First-principles data

monoclinic ordered In0.5Ga0.5Al2BiSb2 [No. 8] by DFT (PBEsol) (remark: doubtful: the gap is so narrow that the bands may be crossed or inverted) => calculated band gap 0.1 eV
tetragonal TaNi6Cd [No. 123], (001)-plane biaxial strain: -3% by HSE06 hybrid DFT => density of states within about 0.2 eV of the Fermi level 0.232 states/eV per atom
Ba2IrO6 [Fm-3m], +4.5% biaxial strain in the (110) plane, other dimensions held by r2SCAN meta-GGA => mean distance to the nearest neighbour 2.099 Å
orthorhombic ordered InP0.25As0.75 [No. 38] by GFN1-xTB (tight binding) => volume 28 Å³/atom